Crystal, Space group, Case, Theory, Remark, Result
gas-phase CFCl2I fragmenting into CFClI and atomic chlorine, -, -, r²SCAN-D4//ωB97X-D3(BJ), not checked against measurements, BDE at 0 K 2.98 eV
bond scission of adsorbed CH3CCH2 that gives CH2CCH2* and H* on cobalt (0001), -, -, RPBE//rev-vdW-DF2, not checked against measurements; the program warned about an electronic state, "reaction energy relative to isolated adsorbed species, without coadsorbate interactions 0.21 eV"
diamond-cubic Ge, Fd-3m, "interstitial F next to interstitial O, in its lowest form at each charge", DD-r²SCAN, -, transition level (+/-) above E_v 0.10 eV; pressure coefficient of the energy separation from the VBM up to the (+1/-1) level -28 meV/GPa; ∂(E_CBM − ε(+1/-1))/∂P 76 meV/GPa
O + Ta system (two neutral atoms in free space), -, "lowest state found, referenced to the free atoms", scalar-relativistic MP2, not checked against measurements, V(r = 0.5 Å) 850.6 eV; V(r = 0.6 Å) 462.6 eV; V(r = 0.7 Å) 254.8 eV
dissociative electron attachment to gas-phase SnO(OH)2 producing SnO(OH)⁻ and OH, -, -, CCSD(T)//ωB97X-D3(BJ), not checked against measurements, thermodynamic threshold (T = 0 K) 0.18 eV
W2 adsorbed on single-layer 1T-PtSe2, -, -, r²SCAN+rVV10, "this method missed its lab check; reactions weren't searched for, so a lower one may exist", energy difference E(surface bonds broken) − E(lowest intact form) -5.69 eV
an isolated pair of neutral Sb and I atoms, -, "lowest electronic state found, classical scattering by the repulsive part of the potential, by centre-of-mass energy", scalar-relativistic PBE0, not checked against measurements, transport cross section at 100 eV 5.98 Å²; transport cross section at 300 eV 3.79 Å²; transport cross section at 1000 eV 2.14 Å²; transport cross section at 3000 eV 1.14 Å²
alpha-quartz SiO2, P3221, "Au on Si's site, charge -2, spin 1/2, about C1 symmetry, nucleus: Si with 4 O at 1.56 to 1.65 Å, 3.35 Å from the atom with the most spin", HSE06 hybrid DFT, the isotropic part lacks core polarization, ²⁹Si A-tensor principal component of least magnitude -3.58 MHz; ²⁹Si hyperfine parameter A_2 (principal values ordered by magnitude) -4.08 MHz; silicon-29 hyperfine interaction along the principal axis of strongest coupling -9.76 MHz
rutile-phase TiO2 containing 1 La and 1 Ta in place of Ti atoms per 16 formula units, -, "most stable of the configurations tested, unstressed P1 structure, axes as in ideal rutile with a ≤ b", DFT (PBEsol), not checked against measurements; the rutile cell is partly reconstructed; the rutile cell can't hold a distortion that may lower it, unit cell parameter a 4.644 Å; unit-cell dimension b 4.658 Å; unit-cell edge length c 3.014 Å; V/Z 32.59 Å³; maximum lattice angle deviation from 90° 1.5 °
amorphous InGaZnO_x (In/Ga/Zn molar ratio 4/2/3), -, "O atom (bonded to 3 In and 1 Zn; 3.39 Å from the defect) at an O vacancy holding one H (charge -1; as H on metal; the missing O was bonded to 3 In and 1 Zn; nearest metals In at 1.9 Å, In at 2.2 Å, In at 2.2 Å, In at 2.4 Å and Zn at 2.9 Å)", r2SCAN meta-GGA, "such values missed their lab check; a learned potential made the glass; it may ionize in a larger cell; metals trap two of the electrons, and in HSE06 such forms are almost never as stable as charge +1", oxygen-17 quadrupolar coupling C_Q 0.78 MHz; quadrupolar asymmetry 0.36
WSi2, I4/mmm, "C11b structure, uniaxial compression along [001], all other stress components relaxed", r2SCAN meta-GGA, past the first instability in r2SCAN, compressive true stress σ_true at 18% compressive strain 170.2 GPa; compressive true stress σ_true at 20% compressive strain 202.9 GPa; compressive true stress σ_true at 22% compressive strain 243.9 GPa; compressive true stress σ_true at 24% compressive strain 291.3 GPa; compressive true stress σ_true at 26% compressive strain 344.6 GPa; compressive true stress σ_true at 28% compressive strain 402.9 GPa
alpha-Al2O3, R-3c, "As on O's site, charge -1, no free-carrier scattering, 1e20 defects/cm³, averaged over directions", HSE06 (partly with r²SCAN force constants) + T-matrix and Boltzmann transport, the same calculation in r2SCAN missed its lab check on dopants that give free carriers; the defect's scattering is probably a little low, lattice thermal conductivity reduction at 300 K 36 %; increase in thermal resistivity at 300 K 15 m K/kW
Ru(C2H5)Cp(CO)2 adsorbed on Ru(10-15), -, -, RPBE//rev-vdW-DF2, the same calculation in rev-vdW-DF2 missed its lab check, "adsorption energy (negative values indicate binding) -0.69 eV; formation energy ΔE_f with respect to solid ruthenium and gaseous CH4, H2O and H2 11.42 eV"
the reaction Si2H6* + Cl* → SiH3SiH2* + HCl* on Ni/Si-terminated NiSi(111), -, -, r²SCAN+rVV10//rev-vdW-DF2, not checked against measurements, "reaction energy relative to isolated adsorbed species, without coadsorbate interactions 0.82 eV"
gaseous trimethoxy(phenyl)silane (SiPh(OMe)3), -, "C atom (bonded to H and 2 C; C-C 1.39 Å; the lower in binding energy of 2 such; one of 2 alike), molecule in vacuo", HSE06 ΔSCF on r²SCAN+rVV10 geometries, -, "C 1s BE (vs. E_vac, one-point calibration to experiment) 290.19 eV; C 1s chemical shift referenced to the carbon atom bonded to 4 H in the free CH4 molecule -0.65 eV"
oxygen vacancy near the a-HfO2/a-In2O3 interface, -, "mixed Hf/In coordination (2 Hf, 2 In), 0.3 Å inside a-In2O3 from interface 2, E_F at the top of the a-In2O3 valence band, μ set by molecular O2", HSE06 hybrid DFT, one site in one model; not checked against measurements, formation energy of the defect with charge q = 0 4.25 eV
"P42/nmc-phase Hf0.5Zr0.5O2 whose cation sites are 6.25% Al and whose O sites are 1.56% vacant, the vacancies compensating the dopant", -, "on a (111) polar-phase template at -1% epitaxial strain, in its own energetically favored orientation, one Hf15Zr15Al2O63 quasirandom configuration", r2SCAN meta-GGA, "not checked against measurements; the tetragonal cell is distorted, and is tetragonal only on average", calculated band gap E_g (counting any defect levels) 4.54 eV
interstitial H in a non-crystalline In-Ga-Zn mixed oxide (In:Ga:Zn = 2:1:1 by moles of metal), -, -, DD-PBE0, "a learned potential made the glass; not checked against measurements; some of its traps are shallow in r2SCAN, and may ionise in a larger cell", "standard deviation over samples of the +1/-1 occupancy level, each charge at its most stable site 0.19 eV"
amorphous In-Ga-Zn oxide (In:Ga:Zn = 1:3:2), -, "O atom (neighbours Ga at 1.83 Å (which has 4 O), In at 2.16 Å (5 O), In at 2.30 Å (5 O), In at 2.55 Å (4 O); 2.75 Å from the defect) at an O vacancy holding one H (charge -1; as H on metal; the missing O was bonded to 2 In, 1 Ga and 1 Zn; nearest metals Ga at 1.8 Å, In at 1.9 Å, Zn at 2.6 Å, In at 3.0 Å and Ga at 3.6 Å)", HSE06 on r²SCAN geometries, "such values missed their lab check; a learned potential made the glass; it may ionize in a larger cell; metals trap two of the electrons, and in HSE06 such forms are almost never as stable as charge +1", oxygen-17 quadrupolar coupling C_Q -2.86 MHz; quadrupolar asymmetry 0.58
gaseous Hf(Si(OSiH3)3)(CH3)Cp2, -, -, ωB97X-D3(BJ), -, permanent electric dipole moment (μ) 4.08 D
"substrate-free ZrO2 film with a thickness of 4 cation layers, cut parallel to the (101) plane of the polar Pca21 crystal", -, "c as the polar axis, uptake of 3 H2O per surface plus transfer of 1 H⁺ from the positive to the negative surface, cell area 37 Å²", HSE06 on r²SCAN+rVV10 geometries, not checked against measurements, "surface energy σ (mean of both faces, relative to the crystal and free H2O at 0 K) -0.04 J m⁻²; total energy referenced to the bulk monoclinic (P21/c) crystal and isolated H2O molecules at T = 0 K 39.3 meV per cation; polymorph energy of the bulk from which the slab was cut, measured from the monoclinic (P21/c) bulk 62.7 meV per cation; total adsorption energy E_ads of H2O per cell, referenced to the clean film (negative = exothermic) -7.675 eV"
"ZrO2, tetragonal, S.G. P42/nmc, 12.5% of cation sites occupied by Ce", -, "on a (001) polar-phase template at -2% epitaxial strain, in its own energetically favored orientation, one Zr28Ce4O64 quasirandom configuration", r²SCAN+rVV10, -, average Z*_Born(Ce) 5.46 e; average Z*_Born(Zr) 5.51 e; average Z*_Born(O) -2.75 e
wurtzite Ga0.75Sc0.25N with Gd on 8.33% of the cation sites, -, "stress-free, one quasi-random Ga32Sc12Gd4N48 cell, lowest unconstrained path found for polarization reversal in 48 formula units", HSE06 on r²SCAN+rVV10 geometries, 4f levels left out, calculated band gap E_g (at the transition state) 3.12 eV
single-layer CuInP2S6 with the CuInP2S6 structure, -, "-1% in-plane biaxial strain, relaxation started from the polar phase, upward polarization", r2SCAN meta-GGA, not checked against measurements, lattice constant a 6.053 Å; vertical centre-to-centre distance between the highest and lowest atoms 3.38 Å; out-of-plane polarization P_2D (positive upward) 4.420 pC/m; ΔV (vacuum above minus vacuum below) 0.499 V; mean in-plane 2D stress (positive if tensile) -1.02 N/m
SiO2 on Si0.75Ge0.25(001) strained to Si, -, Ge atom (bonded to 4 Si at 2.41 to 2.66 Å; 2.4 Å from the defect's centre; 2.3 Å into the Si0.75Ge0.25 from the interface) at a Ge vacancy (charge 0; 0.5 Å into the Si0.75Ge0.25 from the interface) in a stack, HSE06 ΔSCF, atoms' shifts narrowly missed their lab check; one small model of the interface; the alloy is an ordered stand-in; atoms move off their sites, ΔE_B(Ge 2p) relative to the same atom in the defect-free system 0.17 eV
wurtzite ZnO with 50% Mg on the cation sublattice, -, "(0001) film, 0% biaxial strain, one Zn24Mg24O48 SQS", DFT (PBEsol), not checked against measurements, a lattice parameter 3.255 Å; cell parameter c 5.155 Å
peroxide-type STH defect (q = +2) in a-Ga2O3, -, "on atoms within a few Å of an O site at the VBM, initial O–Ga bond lengths 1.87, 1.98 and 2.07 Å", HISS, "a learned potential made the glass; not checked against measurements, and a related check on crystals missed; one site in one model", transition level (2+/0) below E_c 2.64 eV; transition level (2+/0) above E_v 1.85 eV
clean Cu(111) surface, -, "inhibitor layer of aniline (bound by aniline → C6H6N* + ½ H2), A = 1.48 nm² per cell", RPBE//r²SCAN+rVV10, r2SCAN+rVV10 missed its lab check on layers' densities and losses, "ΔE per molecule added, θ = 4 → 4.7 nm⁻² 2.21 eV"
amorphous InGaZnO_x (In/Ga/Zn molar ratio 1/1/2), -, "In atom (bonded to 6 O at 2.01 to 2.41 Å), pristine, quenched model 5", r²SCAN with semicore states, "such values missed their lab check, which had only other elements; a learned potential made the glass; the sign means little, as η is near 1", QCC C_Q for In-115 299 MHz
oxygen vacancy near the a-Al2O3/a-InGaZn4O7 interface, -, "interface 2, depth 0.2 Å into a-InGaZn4O7, CN(Al) = 1, CN(In) = 1, CN(Zn) = 1", TASK, one site in one model; a lower structure may be missing; the same calculation in HSE06 missed its lab check, defect effective U parameter centered on charge state +1 -0.36 eV
gaseous SnH(OMe)3⁺, -, "doublet, cation of: hydridotrimethoxotin", ωB97X-D3(BJ), -, ZPVE 3.527 eV
clean Si(001)-(2×1) with a subsurface Sb atom under the reaction site, -, "reaction AsH3(g) → AsH2* + H* (dissociative adsorption) at the two atoms of one dimer (bare Si and bare Si), A = 2.36 nm² per surface cell", r²SCAN+rVV10, not checked against measurements, reaction energy relative to the separated reactants -2.28 eV; E_rxn at the most stable site found (product vs. separated reactants) -2.49 eV